Relaxed structures from a DFT study of these cases:
- MoO2Br2 adsorbed on a full inhibitor layer of butanethiol (bound by BuSH → C4H9S* + ½ H2; 6.1 per nm²) on bare W(110)
- the reaction MoO2Br2 → MoO2Br* + Br* at a full inhibitor layer of butanethiol (bound by BuSH → C4H9S* + ½ H2; 6.1 per nm²) on bare W(110)
- the reaction [C4H9S]* + MoO2Br2 → Br* + [C4H9S]MoO2Br at a full inhibitor layer of butanethiol (bound by BuSH → C4H9S* + ½ H2; 6.1 per nm²) on bare W(110)
- MoO2Br2 adsorbed on a full inhibitor layer of butanethiol (bound by BuSH → C4H9S* + ½ H2; 6.1 per nm²), less one molecule per cell, on bare W(110)
- the reaction [C4H9S]* + MoO2Br2 → Br* + [C4H9S]MoO2Br* at a full inhibitor layer of butanethiol (bound by BuSH → C4H9S* + ½ H2; 6.1 per nm²), less one molecule per cell, on bare W(110)
- the reaction MoO2Br2 → MoO2Br2* (between the inhibitors) at a full inhibitor layer of butanethiol (bound by BuSH → C4H9S* + ½ H2; 6.1 per nm²), less one molecule per cell, on bare W(110)

They can include metastable forms and reference structures, such as a clean host or a free molecule. Learned potentials proposed many of the starting structures, and made any amorphous part.

A slab (Br2C36H81MoO2S9W84), relaxed in r2SCAN+rVV10 with the first 42 atoms held:
215
Lattice="12.9382 0 0 -5.9863 11.47 0 0 0 32.5" pbc="T T F"
W 3.862 0.273 6
W 11.586 0.819 6
W 6.373 1.365 6
W 1.159 1.912 6
W 8.883 2.458 6
W 3.669 3.004 6
W -1.545 3.55 6
W 6.179 4.096 6
W 0.965 4.643 6
W 8.69 5.189 6
W 3.476 5.735 6
W -1.738 6.281 6
W 5.986 6.827 6
W 0.772 7.374 6
W 8.497 7.92 6
W 3.283 8.466 6
W -1.931 9.012 6
W 5.793 9.558 6
W 0.579 10.104 6
W -4.635 10.651 6
W 3.09 11.197 6
W 0 0 8.235
W 7.724 0.546 8.235
W 2.51 1.092 8.235
W 10.235 1.639 8.235
W 5.021 2.185 8.235
W -0.193 2.731 8.235
W 7.531 3.277 8.235
W 2.317 3.823 8.235
W 10.042 4.37 8.235
W 4.828 4.916 8.235
W -0.386 5.462 8.235
W 7.338 6.008 8.235
W 2.124 6.554 8.235
W -3.09 7.101 8.235
W 4.635 7.647 8.235
W -0.579 8.193 8.235
W 7.145 8.739 8.235
W 1.931 9.285 8.235
W -3.283 9.832 8.235
W 4.441 10.378 8.235
W -0.772 10.924 8.235
W 3.859 0.256 10.432
W 6.364 1.357 10.448
W 1.174 1.915 10.415
W 3.678 3.032 10.443
W -1.535 3.572 10.434
W 6.013 6.825 10.439
W 0.558 10.13 10.444
W 11.573 0.768 10.51
W 8.891 2.442 10.489
W 6.198 4.11 10.473
W 0.965 4.658 10.492
W 8.706 5.179 10.468
W 3.465 5.734 10.48
W -1.756 6.283 10.488
W 0.788 7.362 10.468
W 8.49 7.915 10.534
W 3.281 8.471 10.472
W -1.943 9.012 10.468
W 5.793 9.542 10.513
W -4.661 10.632 10.485
W 3.091 11.196 10.505
W 2.607 1.129 12.482
W 4.993 2.192 12.644
W -0.193 2.661 12.561
W 7.479 3.165 12.586
W 4.82 4.937 12.612
W 4.578 7.549 12.567
W -0.602 8.295 12.628
W 1.852 9.265 12.561
W 10.286 1.698 12.667
W 2.318 3.832 12.714
W -0.36 5.591 12.726
W -3.106 7.106 12.675
W -0.747 11.006 12.657
W -5.923 11.451 12.691
W 7.707 0.537 12.809
W 10.066 4.312 12.763
W 7.362 5.981 12.798
W 2.064 6.599 12.836
W 7.084 8.658 12.765
W -3.29 9.821 12.767
W 4.374 10.326 12.916
O 0.965 3.087 14.144
O -1.871 5.447 14.169
S 1.896 0.048 14.419
S 8.333 4.396 14.424
S 3.248 8.482 14.377
S 9.463 0.494 14.516
S 4.023 3.594 14.483
S -2.144 8.518 14.48
Mo -0.832 3.817 14.663
S 6.497 7.171 14.725
Br 6.171 10.222 14.812
S 0.413 11.12 14.785
S 0.901 5.711 14.99
H 5.404 1.704 15.685
H 1.971 1.946 15.808
H 4.082 5.634 15.751
H -1.037 6.711 15.926
H 8.578 6.988 15.917
H 8.02 8.64 15.861
C 2.349 0.938 15.985
H 3.441 0.961 15.994
C 6.175 1.018 16.037
H 7.12 1.564 16.028
C 4.389 4.614 15.994
H 0.35 7.795 16.036
H -2.278 10.307 16.034
H 5.474 4.592 16.109
C 7.709 7.619 16.08
C 10.062 0.887 16.226
H 10.254 1.951 16.183
H 9.686 3.611 16.183
C 8.955 4.425 16.167
H 9.517 5.359 16.243
C 0.015 6.774 16.206
C 3.705 8.673 16.175
C -1.928 9.29 16.178
H 11.046 0.418 16.254
H 4.61 8.066 16.254
H -0.845 9.326 16.281
H 3.979 9.722 16.27
Br -0.394 2.886 17.03
H 2.578 4.091 17.016
H 2.412 7.227 17.049
H 0.656 0.299 17.116
H 1.771 8.87 17.094
C 1.744 0.314 17.222
H 7.383 3.345 17.152
C 3.658 4.054 17.195
H 7.199 5.081 17.197
C 2.684 8.271 17.203
H 3.909 2.996 17.31
C 7.934 4.281 17.27
H -2.524 7.53 17.265
H -3.913 10.749 17.324
H 4.838 0.035 17.387
C 5.857 0.426 17.405
C 9.242 0.529 17.444
C -2.576 8.615 17.365
H -3.633 8.859 17.408
H 2.776 11.021 17.352
H 6.277 6.817 17.501
C 7.145 7.491 17.501
H 8.438 1.253 17.561
H 0.996 5.478 17.64
C 0.254 6.284 17.646
H 0.516 11.027 17.588
H 5.862 9.218 17.716
H -1.529 5.087 17.797
H 7.9 7 18.127
H 7.528 9.533 18.096
H 0.695 7.097 18.22
C 6.74 8.785 18.203
H 1.899 2.148 18.315
H 3.716 5.859 18.342
H 5.326 2.247 18.442
C -0.972 5.797 18.408
C 2.114 1.092 18.481
C 4.017 4.815 18.466
H 3.193 1.017 18.65
C 5.988 1.388 18.583
H 6.999 1.799 18.605
C 8.624 4.334 18.636
H 5.107 4.824 18.582
H -1.63 6.636 18.606
C 3.291 8.462 18.592
H 4.906 11.253 18.611
C 10.137 0.575 18.686
H 10.702 1.512 18.68
H 9.273 3.456 18.746
H 9.299 5.197 18.653
H 4.177 7.829 18.657
H -0.876 8.733 18.689
C -1.92 9.067 18.671
H 3.661 9.487 18.677
H -1.884 10.158 18.686
H 0.276 0.746 19.558
H 2.286 4.233 19.636
H -0.008 4.254 19.582
C 1.352 0.616 19.708
C 3.375 4.245 19.724
C -0.609 5.153 19.737
C 6.469 8.559 19.686
H 1.449 8.737 19.719
H 6.954 3.608 19.837
C 7.662 4.438 19.813
H 7.083 5.363 19.761
H 2.112 7.104 19.819
H 5.75 7.754 19.849
C 2.378 8.161 19.772
C 5.704 0.73 19.928
H 3.701 3.218 19.905
C -2.658 8.601 19.919
H -4.451 11.029 19.914
H 4.661 0.418 20.018
C 9.363 0.449 19.99
H -2.784 7.516 19.951
H -3.652 9.046 19.957
H 2.762 11.015 20.011
H 8.693 1.301 20.133
H 0.339 11.312 20.066
H 7.384 8.272 20.208
H 6.076 9.459 20.167
H -1.505 4.86 20.292
H -0.04 5.843 20.368
H 1.638 1.182 20.598
H 3.634 4.838 20.604
H 2.873 8.42 20.711
H 10.038 0.413 20.848
H 5.913 1.413 20.754
H 8.205 4.441 20.76
H -2.126 8.899 20.825

A slab (C36H81S9W84), relaxed in r2SCAN+rVV10 with the first 42 atoms held:
210
Lattice="12.9382 0 0 -5.9863 11.47 0 0 0 27.5" pbc="T T F"
W 3.862 0.273 6
W 11.586 0.819 6
W 6.373 1.365 6
W 1.159 1.912 6
W 8.883 2.458 6
W 3.669 3.004 6
W -1.545 3.55 6
W 6.179 4.096 6
W 0.965 4.643 6
W 8.69 5.189 6
W 3.476 5.735 6
W -1.738 6.281 6
W 5.986 6.827 6
W 0.772 7.374 6
W 8.497 7.92 6
W 3.283 8.466 6
W -1.931 9.012 6
W 5.793 9.558 6
W 0.579 10.104 6
W -4.635 10.651 6
W 3.09 11.197 6
W 0 0 8.235
W 7.724 0.546 8.235
W 2.51 1.092 8.235
W 10.235 1.639 8.235
W 5.021 2.185 8.235
W -0.193 2.731 8.235
W 7.531 3.277 8.235
W 2.317 3.823 8.235
W 10.042 4.37 8.235
W 4.828 4.916 8.235
W -0.386 5.462 8.235
W 7.338 6.008 8.235
W 2.124 6.554 8.235
W -3.09 7.101 8.235
W 4.635 7.647 8.235
W -0.579 8.193 8.235
W 7.145 8.739 8.235
W 1.931 9.285 8.235
W -3.283 9.832 8.235
W 4.441 10.378 8.235
W -0.772 10.924 8.235
W 8.874 2.466 10.449
W 3.68 3 10.449
W -1.747 6.289 10.449
W 5.997 6.823 10.449
W 0.57 10.112 10.449
W -4.623 10.646 10.449
W 3.855 0.279 10.455
W 11.583 0.814 10.487
W 6.381 1.362 10.455
W 1.163 1.912 10.502
W -1.547 3.554 10.502
W 6.173 4.102 10.455
W 0.962 4.638 10.487
W 8.698 5.185 10.455
W 3.48 5.735 10.502
W 0.77 7.377 10.502
W 8.49 7.925 10.455
W 3.28 8.461 10.487
W -1.923 9.009 10.455
W 5.797 9.558 10.502
W 3.088 11.201 10.502
W 7.72 0.555 12.627
W 2.52 1.092 12.627
W 5.024 2.171 12.63
W -0.21 2.703 12.603
W 7.517 3.274 12.63
W 10.037 4.378 12.627
W 4.837 4.915 12.627
W 7.342 5.994 12.63
W 2.107 6.527 12.603
W -3.103 7.097 12.63
W -0.584 8.201 12.627
W 7.155 8.739 12.627
W -3.279 9.818 12.63
W 4.425 10.35 12.603
W -0.786 10.921 12.63
W 10.185 1.643 12.779
W 2.345 3.781 12.779
W -0.436 5.467 12.779
W 4.662 7.604 12.779
W 1.881 9.29 12.779
W -5.959 11.428 12.779
S 11.272 0.3 14.479
S 9.045 3.09 14.524
S 4.155 3.441 14.524
S 0.651 4.124 14.479
S -1.576 6.914 14.524
S 6.472 7.264 14.524
S 2.968 7.947 14.479
S 0.742 10.737 14.524
S -4.149 11.088 14.524
H 3.657 0.613 15.757
H 6.772 1.342 15.756
H 5.975 4.435 15.758
H 9.089 5.165 15.756
H 8.291 8.261 15.757
H -1.53 8.989 15.755
C 7.201 0.36 15.978
H 8.291 0.45 15.959
C 2.588 0.54 15.978
H 2.164 1.549 15.96
C 9.519 4.182 15.977
H 10.609 4.272 15.958
C 4.905 4.364 15.978
H 4.483 5.373 15.96
C -1.102 8.006 15.977
H -0.012 8.095 15.959
C 7.222 8.188 15.978
H 6.798 9.196 15.96
C 11.722 1.043 16.136
H -0.128 1.127 16.109
H 11.294 2.046 16.109
C 1.101 4.867 16.136
H 2.188 4.952 16.108
H 0.671 5.869 16.109
C 3.418 8.69 16.136
H 4.506 8.776 16.108
H 2.988 9.692 16.109
H 5.068 2.629 17.229
H 7.905 3.53 17.23
H 7.389 6.453 17.229
H -2.718 7.357 17.229
H -3.232 10.276 17.229
H -0.4 11.177 17.229
H 10.15 0.139 17.291
C 11.241 0.247 17.328
H 1.031 3.054 17.292
C 4.613 3.626 17.27
C 9 3.584 17.27
H -0.47 3.96 17.291
C 0.62 4.07 17.328
H 3.349 6.877 17.291
C -1.623 7.409 17.269
C 6.931 7.45 17.27
H 1.848 7.783 17.292
C 2.938 7.893 17.327
H 5.663 10.701 17.291
C 0.695 11.232 17.27
C -3.689 11.273 17.27
H 9.345 2.547 17.361
H 3.533 3.457 17.361
H -1.28 6.371 17.36
H 5.851 7.277 17.36
H 1.04 10.194 17.361
H -4.769 11.1 17.361
H 3.874 0.712 18.422
H 6.761 1.581 18.421
H 6.192 4.532 18.422
H 9.081 5.403 18.421
H 8.507 8.361 18.422
H -1.538 9.228 18.421
C 7.118 0.548 18.502
C 2.793 0.552 18.503
H 8.212 0.616 18.513
H 2.349 1.554 18.515
C 5.111 4.375 18.503
C 9.437 4.37 18.502
H 10.531 4.438 18.513
H 4.669 5.378 18.515
C -1.184 8.194 18.502
C 7.426 8.2 18.503
H -0.09 8.259 18.513
H 6.981 9.202 18.515
C 11.651 0.925 18.634
H -0.197 1.038 18.649
H 11.248 1.944 18.648
C 1.029 4.749 18.633
H 2.119 4.864 18.649
H 0.623 5.767 18.648
C 3.348 8.571 18.634
H 4.438 8.686 18.648
H 2.943 9.589 18.649
H 5.233 2.659 19.83
C 4.783 3.655 19.805
H 7.857 3.694 19.832
C 8.949 3.749 19.804
H 7.557 6.485 19.83
H -2.766 7.522 19.831
C 7.101 7.479 19.805
C -1.674 7.574 19.804
H -3.065 10.306 19.83
C -3.519 11.301 19.804
H -0.448 11.341 19.832
C 0.644 11.396 19.804
H 10.104 0.073 19.899
C 11.193 0.171 19.875
H 9.328 2.729 19.918
H 0.992 2.984 19.899
H 3.703 3.526 19.92
H -0.516 3.896 19.899
C 0.573 3.994 19.875
H -1.298 6.553 19.917
H 3.311 6.806 19.899
H 6.022 7.344 19.919
H 1.803 7.717 19.899
C 2.892 7.815 19.874
H 1.023 10.377 19.918
H 5.625 10.63 19.9
H -4.599 11.168 19.919
H 2.83 0.386 20.673
H 6.957 0.504 20.672
H 5.148 4.208 20.673
H 9.276 4.327 20.672
H 7.463 8.035 20.673
H -1.345 8.15 20.672
H 11.504 0.683 20.788
H 0.883 4.507 20.788
H 3.202 8.328 20.788

A slab (C36H81S9W84), relaxed in r2SCAN+rVV10 with the first 42 atoms held:
210
Lattice="12.9382 0 0 -5.9863 11.47 0 0 0 27.5" pbc="T T F"
W 3.862 0.273 6
W 11.586 0.819 6
W 6.373 1.365 6
W 1.159 1.912 6
W 8.883 2.458 6
W 3.669 3.004 6
W -1.545 3.55 6
W 6.179 4.096 6
W 0.965 4.643 6
W 8.69 5.189 6
W 3.476 5.735 6
W -1.738 6.281 6
W 5.986 6.827 6
W 0.772 7.374 6
W 8.497 7.92 6
W 3.283 8.466 6
W -1.931 9.012 6
W 5.793 9.558 6
W 0.579 10.104 6
W -4.635 10.651 6
W 3.09 11.197 6
W 0 0 8.235
W 7.724 0.546 8.235
W 2.51 1.092 8.235
W 10.235 1.639 8.235
W 5.021 2.185 8.235
W -0.193 2.731 8.235
W 7.531 3.277 8.235
W 2.317 3.823 8.235
W 10.042 4.37 8.235
W 4.828 4.916 8.235
W -0.386 5.462 8.235
W 7.338 6.008 8.235
W 2.124 6.554 8.235
W -3.09 7.101 8.235
W 4.635 7.647 8.235
W -0.579 8.193 8.235
W 7.145 8.739 8.235
W 1.931 9.285 8.235
W -3.283 9.832 8.235
W 4.441 10.378 8.235
W -0.772 10.924 8.235
W -1.745 6.291 10.449
W 6.005 6.82 10.441
W 3.858 0.271 10.46
W 11.577 0.802 10.472
W 6.377 1.371 10.451
W 1.16 1.915 10.496
W 8.88 2.451 10.467
W 3.679 3.003 10.451
W -1.533 3.558 10.489
W 6.176 4.1 10.453
W 0.965 4.64 10.482
W 8.7 5.176 10.455
W 3.478 5.727 10.49
W 0.773 7.383 10.497
W 8.487 7.925 10.458
W 3.294 8.455 10.48
W -1.928 9.008 10.459
W 5.791 9.569 10.495
W 0.572 10.113 10.458
W -4.633 10.651 10.479
W 3.071 11.181 10.484
W 7.72 0.583 12.645
W 2.523 1.095 12.615
W 5.023 2.181 12.634
W -0.248 2.638 12.627
W 10.028 4.373 12.62
W 4.841 4.924 12.623
W 7.336 5.999 12.647
W 2.106 6.522 12.619
W -3.096 7.084 12.633
W -0.588 8.182 12.621
W 7.157 8.717 12.63
W -0.783 10.924 12.612
W 10.194 1.646 12.674
W 7.516 3.286 12.652
W 4.646 7.615 12.684
W -3.29 9.812 12.661
W 4.435 10.424 12.672
W 2.341 3.79 12.772
W -0.414 5.461 12.759
W 1.893 9.305 12.794
W 6.951 11.432 12.804
S 0.596 4.038 14.427
S 3.004 7.876 14.44
S 9.091 2.967 14.509
S 4.141 3.462 14.528
S -1.576 6.887 14.544
S 0.871 10.733 14.472
S -4.044 11.188 14.535
S 6.639 7.277 14.594
S 5.649 10.587 14.757
H 9.331 5.103 15.646
H -1.507 9.069 15.606
H 8.721 7.832 15.705
H 3.838 0.443 15.827
H 10.715 1.16 15.756
H 5.954 4.41 15.802
H 0.044 8.217 15.78
C 9.662 4.095 15.911
H 10.754 4.065 15.879
H 4.516 5.441 15.882
C -1.041 8.116 15.876
C 2.761 0.526 16.002
C 11.503 0.457 16.037
H -0.48 0.99 15.999
H 2.49 1.584 15.965
C 4.874 4.412 15.977
C 7.675 7.952 16
H 7.437 9.018 16.034
H 2.633 11.236 15.976
H 1.951 4.912 16.149
C 0.893 4.644 16.153
H 0.303 5.56 16.213
H 4.613 7.768 16.166
C 3.596 8.166 16.177
H 3.672 9.25 16.242
C 1.599 10.935 16.166
H 6.905 1.45 16.627
H 1.586 9.934 16.605
H 5.799 0.169 17.118
C 6.858 0.443 17.058
H 1.175 2.788 17.213
H -0.486 3.342 17.173
C 9.116 3.634 17.248
C -1.458 7.627 17.247
H 1.706 7.789 17.17
H -3.423 10.257 17.244
H 4.857 2.754 17.349
C 0.549 3.685 17.272
C 4.481 3.783 17.302
H 8.026 3.763 17.267
H 7.751 6.252 17.324
H 2.869 6.489 17.307
C 7.319 7.26 17.303
H -2.545 7.49 17.267
C 2.774 7.579 17.301
C -3.68 11.322 17.281
H -4.775 11.362 17.344
H 9.298 2.559 17.366
H 3.389 3.705 17.362
H -1.032 6.636 17.436
H 6.234 7.117 17.356
C 5.288 11.292 17.4
H 5.927 10.404 17.496
H 4.26 10.923 17.471
H -1.522 9.547 18.227
H -2.095 4.285 18.346
H 9.554 5.459 18.31
H 0.04 8.765 18.297
H 8.532 0.709 18.382
C 9.755 4.387 18.414
H 4.697 5.631 18.381
C -1.038 8.574 18.369
H 4.002 0.424 18.469
C 7.477 0.424 18.456
C 2.91 0.49 18.527
H -0.337 1.076 18.524
H 2.681 1.562 18.533
H 10.964 1.676 18.453
C 4.993 4.583 18.499
H 6.09 4.588 18.491
C 7.759 8.053 18.531
H -4.103 8.245 18.481
H 7.285 9.041 18.499
C 11.554 0.76 18.566
C 0.755 4.387 18.615
H 0.121 5.28 18.647
C 3.255 8.152 18.636
H 3.071 9.232 18.639
H 1.784 4.76 18.656
H 4.344 8.04 18.701
H 1.479 10.864 18.835
H 6.737 2.359 19.065
C 6.766 1.334 19.44
H 5.736 1.006 19.598
H 1.101 2.628 19.845
C 0.474 3.523 19.836
C 9.283 3.902 19.778
C 4.483 4.061 19.837
C 7.417 7.361 19.842
C 2.595 7.511 19.848
H 1.507 7.59 19.793
C -1.367 8.022 19.751
H -3.313 10.257 19.85
C -3.565 11.319 19.819
C 11.259 0.115 19.914
H 9.491 2.836 19.911
H -0.567 3.196 19.859
H 8.205 4.038 19.896
H 3.394 4.12 19.893
H 7.924 6.396 19.922
H 2.845 6.45 19.917
H -0.864 7.066 19.92
H 6.342 7.172 19.917
H -2.44 7.845 19.862
H -4.652 11.399 19.907
H 4.756 3.016 19.988
H 5.842 10.658 20.035
H 4.213 11.331 20.003
H 7.264 1.35 20.412
H -1.059 8.707 20.544
H 9.778 4.443 20.587
H 2.863 0.325 20.698
H 11.517 0.776 20.744
H 4.89 4.638 20.67
H 7.71 7.965 20.704
H 0.671 4.076 20.757
H 2.92 7.99 20.774

A slab (Br2C36H81MoO2S9W84), relaxed in r2SCAN+rVV10 with the first 42 atoms held:
215
Lattice="12.9382 0 0 -5.9863 11.47 0 0 0 32.5" pbc="T T F"
W 3.862 0.273 6
W 11.586 0.819 6
W 6.373 1.365 6
W 1.159 1.912 6
W 8.883 2.458 6
W 3.669 3.004 6
W -1.545 3.55 6
W 6.179 4.096 6
W 0.965 4.643 6
W 8.69 5.189 6
W 3.476 5.735 6
W -1.738 6.281 6
W 5.986 6.827 6
W 0.772 7.374 6
W 8.497 7.92 6
W 3.283 8.466 6
W -1.931 9.012 6
W 5.793 9.558 6
W 0.579 10.104 6
W -4.635 10.651 6
W 3.09 11.197 6
W 0 0 8.235
W 7.724 0.546 8.235
W 2.51 1.092 8.235
W 10.235 1.639 8.235
W 5.021 2.185 8.235
W -0.193 2.731 8.235
W 7.531 3.277 8.235
W 2.317 3.823 8.235
W 10.042 4.37 8.235
W 4.828 4.916 8.235
W -0.386 5.462 8.235
W 7.338 6.008 8.235
W 2.124 6.554 8.235
W -3.09 7.101 8.235
W 4.635 7.647 8.235
W -0.579 8.193 8.235
W 7.145 8.739 8.235
W 1.931 9.285 8.235
W -3.283 9.832 8.235
W 4.441 10.378 8.235
W -0.772 10.924 8.235
W 3.652 3.016 10.416
W -1.74 6.299 10.442
W 8.477 7.914 10.432
W -4.616 10.656 10.448
W 3.847 0.285 10.456
W 11.59 0.803 10.458
W 6.386 1.359 10.464
W 1.171 1.909 10.504
W 8.882 2.458 10.475
W -1.543 3.545 10.486
W 6.19 4.125 10.457
W 0.957 4.638 10.471
W 8.691 5.184 10.473
W 3.473 5.734 10.504
W 6.004 6.822 10.461
W 0.765 7.386 10.518
W 3.289 8.451 10.467
W -1.92 9.014 10.481
W 5.791 9.561 10.471
W 0.574 10.115 10.485
W 3.086 11.198 10.491
W 5.052 2.234 12.496
W -0.191 2.677 12.588
W 10.097 4.397 12.608
W 4.794 4.943 12.646
W 2.097 6.53 12.622
W -3.152 7.093 12.604
W 7.138 8.766 12.572
W -3.316 9.78 12.622
W 4.377 10.327 12.588
W 2.57 1.074 12.707
W 7.57 3.293 12.69
W -0.362 5.435 12.749
W 4.614 7.63 12.742
W -0.83 10.902 12.7
W 7.718 0.574 12.799
W 10.255 1.599 12.755
W 2.368 3.779 12.823
W 7.302 6.022 12.76
W -0.643 8.116 12.761
W 1.888 9.313 12.772
W -5.946 11.446 12.768
O 4.497 0.955 14.016
S 11.245 0.132 14.447
S 9.41 3.061 14.436
S 0.574 3.985 14.476
S -1.775 6.601 14.486
S 6.52 7.577 14.535
S 2.973 7.94 14.487
S 0.155 9.636 14.456
S -4.191 11.087 14.526
Mo 6.229 2.048 14.715
S 3.982 3.786 14.702
O 7.58 0.756 14.775
Br 6.9 4.577 15.213
H 2.924 5.596 15.768
H 8.406 8.314 15.84
H 3.409 0.717 15.94
H 4.661 5.697 15.939
C 7.333 8.319 16.048
H -2.029 8.417 15.972
H 4.65 8.635 16.022
C 2.347 0.51 16.078
H 1.81 1.463 16.058
C 9.849 3.703 16.12
H 9.535 4.744 16.066
C 3.805 5.032 16.064
C 3.568 8.62 16.133
H 6.998 9.359 16.07
H 3.208 9.647 16.12
H -0.169 0.705 16.166
C 11.682 0.72 16.159
H 11.355 1.756 16.155
H 10.939 3.667 16.16
C 0.405 4.679 16.194
H -0.592 5.108 16.172
H 1.118 5.506 16.236
C -1.619 7.427 16.176
C 0.626 9.823 16.234
H 1.348 10.639 16.171
H -0.543 7.504 16.336
H 1.137 8.887 16.433
H 8.094 2.907 17.042
H -0.922 11.041 17.1
C 9.161 2.97 17.246
H -3.388 6.752 17.211
Br 5.831 1.873 17.334
H 9.501 1.935 17.304
H -0.182 2.922 17.285
H 1.54 3.237 17.316
C 0.563 3.719 17.349
H 7.354 6.544 17.267
C -2.302 6.748 17.349
H 5.855 7.423 17.311
C 6.94 7.558 17.3
C -0.387 10.12 17.315
H -3.326 10.252 17.311
H 5.459 10.389 17.309
C -3.916 11.176 17.331
H 4.023 11.397 17.261
C 5.116 11.426 17.328
H -2.006 5.7 17.406
H 3.63 6.889 17.387
H 2.062 7.636 17.352
C 3.137 7.854 17.366
H -1.111 9.324 17.417
H -4.965 10.863 17.361
H 3.636 3.393 17.472
C 3.723 4.482 17.492
H 5.826 4.511 17.968
H 2.811 4.864 17.959
C 4.886 4.85 18.409
H 8.962 4.697 18.493
H 4.957 5.936 18.498
H 1.184 11.004 18.477
C 2.396 0.508 18.587
C 11.534 0.626 18.635
H -0.313 0.699 18.647
H 3.447 0.81 18.551
H 1.821 1.439 18.565
H 11.169 1.658 18.638
C 9.345 3.675 18.585
C 7.371 8.252 18.588
H 8.457 8.38 18.587
C 3.488 8.605 18.645
H 6.96 9.267 18.607
H 3.051 9.605 18.616
C 0.402 10.251 18.622
C 0.385 4.47 18.672
H -0.638 4.849 18.721
H 1.027 5.359 18.676
C -1.939 7.421 18.678
H -0.847 7.508 18.743
H -2.319 8.446 18.677
H 4.571 8.751 18.68
H 10.413 3.772 18.819
H 0.906 9.298 18.809
H 7.557 2.892 19.516
H 5.095 0.127 19.716
C 8.626 2.966 19.725
H 4.701 3.152 19.733
C 4.716 4.243 19.794
H 7.25 6.459 19.811
C 6.935 7.506 19.843
C -0.419 10.623 19.846
H 9.002 1.949 19.855
H 0.033 2.745 19.943
H 1.715 3.279 19.903
C 0.679 3.625 19.903
H 9.395 6.586 19.883
C -2.462 6.711 19.92
H 1.945 7.734 19.901
C 3.031 7.87 19.897
H -3.373 10.271 19.912
C -3.894 11.23 19.878
H 3.983 11.303 19.919
C 5.071 11.393 19.899
H -2.021 5.72 20.039
H 3.484 6.878 19.962
H 5.849 7.506 19.952
H -1.199 9.886 20.048
H 5.487 10.387 19.983
H -4.962 11.023 19.98
H 3.778 4.567 20.256
H 5.532 4.531 20.463
H 8.762 3.498 20.67
H 7.361 7.959 20.742
H 0.219 10.677 20.731
H 2.406 0.336 20.752
H 11.361 0.482 20.787
H 0.518 4.199 20.818
H -2.225 7.289 20.816
H 3.298 8.42 20.801
